rhombohedral GeSi₈C (R3m)
functional: DFT-r2SCAN
remark: doubtful: it includes the strain energy of another functional's geometry
formation energy: 0.20 eV per atom

orthorhombic Ti₆WIr₅(010) surface (Cmmm), 6.4 Å film
functional: DFT-PBEsol
N(E) within ~0.2 eV of EF: 0.846 states/eV per atom

orthorhombic Y₅Ni₂Bi (Fmmm)
functional: DFT-PBEsol
N(E) within ~0.4 eV of EF: 1.039 states/eV per atom

Sc3FeIn3Ge2 (P31m), neutral In-on-Sc antisite, 27-atom cell
functional: DFT-PBEsol
N(E) within ~0.4 eV of EF: 0.511 states/eV per atom

rhombohedral ZrNb₅N₆ (R32), neutral point defect V_{Zr}, 48-atom cell
functional: DFT-HSE06
N(E) within ~0.4 eV of EF: 0.220 states/eV per atom

hexagonal La₂PdAs₂ (P6₃/mmc), neutral point defect As_{Pd}, 30-atom cell, from the pure elements
functional: MACE-MPA-0 (machine-learned potential)
defect formation enthalpy ΔHf: 1.13 eV

L12 PtCu₃, point defect Mo_{Pt}, 1 in 8
functional: SCAN+rVV10
remark: doubtful: it includes the strain energy of another functional's geometry
substitution energy E_sub: 2.60 eV

HgI2 (I41/amd), sheet, 1 layer
functional: HSE06+D3
energy of cleavage: 0.16 J/m^2